Simulation summary

According to r2SCAN, an O atom (bonded to 4 Zn; 3.55 Å from the defect) at an O vacancy holding one H (charge -1; as H on metal; the missing O was bonded to 1 Ga and 2 Zn; nearest metals Zn at 1.6 Å, Zn at 1.7 Å, Zn at 2.1 Å, Zn at 2.2 Å and Zn at 3.3 Å) in amorphous In-Ga-Zn oxide (In:Ga:Zn = 1:1:4) (remark: not checked against measurements; a learned potential made the glass; it may ionize in a larger cell; metals trap two of the electrons, and in HSE06 such forms are almost never as stable as charge +1; includes a lasting rearrangement of the glass; without the cell's charged background, about 0.2 eV higher per unit of positive charge; with the core hole its sign may differ) has an O 1s binding energy shift in the initial-state approximation, relative to the O mean in the pristine film of -0.48 eV and an initial-state O 1s core-level shift (CLS) from the same atom's binding energy in the pristine structure of -0.02 eV.